| Crystal | Space group | System | Method | Remark | Result |
|---|---|---|---|---|---|
| MnFe2Al intermetallic | I4/mmm | gallium-on-aluminum substitution (GaAl), 1 out of 8 | optPBE-vdW | - | total spin moment m_s of the cell 0.001 μ_B; largest atomic spin magnetic moment 2.138 μ_B |
| strontium nickel phosphide SrNi6P2 | P4/mmm | neutral nickel vacancy (VNi) (14-fold site), 36 atoms per supercell | r2SCAN+rVV10 | doubtful | total spin moment m_s of the cell 7.011 μ_B |
| lead dioxide | Pnma | copper-on-lead substitution (CuPb), 1 out of 8 | HISS | - | total spin moment m_s of the cell 1 μ_B; largest atomic spin magnetic moment 0.483 μ_B |
| cesium lithium manganese telluride CsLiMnTe2 | I-4m2 | copper-on-manganese substitution (CuMn), 1 out of 5 | r²SCAN | not the ground state | total spin moment m_s of the cell 19 μ_B; largest atomic spin magnetic moment 4.471 μ_B |
| fergusonite lutetium tantalate | C2/c | zinc-on-tantalum substitution (ZnTa), 1 out of 4 | r2SCAN+rVV10 | - | total spin moment m_s of the cell 3 μ_B; largest atomic spin magnetic moment 0.766 μ_B |
| FeSeS | P213 | neutral Se vacancy, 24-atom cell | GGA-PBEsol | doubtful: the moment doesn't fit the electron count, so bands are partly filled on this k-mesh | total spin moment m_s of the cell 1.118 μ_B; largest atomic spin magnetic moment 0.296 μ_B |
| MgS | Pmmn | Bi substituting for Mg (site 2 of 2), 1 in 24 | rev-vdW-DF2 | - | total spin moment m_s of the cell 1.008 μ_B |
| NbSe2Cl2 | P-1 | molybdenum-on-niobium substitution (MoNb), 1 out of 6 | rVV10 | - | total spin moment m_s of the cell 1 μ_B; largest atomic spin magnetic moment 0.834 μ_B |
| CrRbS2O8 | P-3 | tellurium-on-sulfur substitution (TeS), 1 out of 6 | GGA-PBEsol | - | total spin moment m_s of the cell 9 μ_B; largest atomic spin magnetic moment 2.437 μ_B |
| VY2AsO8 | I-4m2 | neutral yttrium vacancy (Vac_Y) (site 1 of 2), 36 atoms per supercell | r²SCAN | - | total spin moment m_s of the cell 3.001 μ_B; largest atomic spin magnetic moment 0.435 μ_B |
| Pb3TiO5 | P21 | Li substituting for Pb (site 2 of 3), 1 in 12 | GGA-PBEsol | - | total spin moment m_s of the cell 0.999 μ_B |
| ordered Si0.5Ge1.5N2O | P1 | neutral nitrogen vacancy (VN) (site 4 of 4), 30 atoms per supercell | DFT-LDA | - | total spin moment m_s of the cell 0.999 μ_B; largest atomic spin magnetic moment 0.147 μ_B |